| Crystal | Space group | Functional | Remark | Result |
|---|---|---|---|---|
| K3Pm2BiSe6 | C2/m | r²SCAN+rVV10 | - | me* 0.82 m_0 |
| LaMgPdZn2 | Imm2 | r2SCAN meta-GGA | - | imaginary dielectric function ε2 (interband only) at 0.5 eV 84; imaginary dielectric function ε2 (interband only) at 0.75 eV 49; imaginary dielectric function ε2 (interband only) at 1 eV 42; imaginary dielectric function ε2 (interband only) at 1.25 eV 31; imaginary dielectric function ε2 (interband only) at 1.5 eV 19; imaginary dielectric function ε2 (interband only) at 2 eV 15 |
| Ti3Rh6Al | P21/m | r2SCAN meta-GGA | - | Ti 3d PDOS at EF (states/eV/Ti atom) 0.43; Rh 4d PDOS at EF (states/eV/Rh atom) 0.57; Al 3p PDOS at EF (states/eV/Al atom) 0.16 |
| Y3Cu4As4O2 | I4/mmm | r2SCAN meta-GGA | - | average Bader charge of Y 2.01 e; average Bader charge of Cu 0.14 e; average Bader charge of As -0.94 e; average Bader charge of O -1.42 e |
| LaPdCuZn | R3m | r2SCAN meta-GGA | metallic, and in good metals electrons carry most of the heat | B/G 2.87; longitudinal wave speed cL 3.89 km s⁻¹; shear sound velocity 1.90 km s⁻¹; Debye velocity 2.13 km s⁻¹; Debye temperature 234 K; lower limit of lattice thermal conductivity 0.58 W/m-K |
| Fr2HCl | R-3m | r²SCAN+rVV10 | - | volume per atom 38.5 Å³ per atom |
| Hf2ZrNiCu2Ga3 | Amm2 | r2SCAN meta-GGA | - | imaginary dielectric function ε2 (interband only) at 3 eV 15; imaginary dielectric function ε2 (interband only) at 5 eV 11 |
| Sc2WFe3 | P63/mmc | r²SCAN + spin-orbit coupling | - | magnetocrystalline anisotropy constant 2.35 MJ/m³; magnetic anisotropy energy (MAE) 0.45 meV per magnetic atom |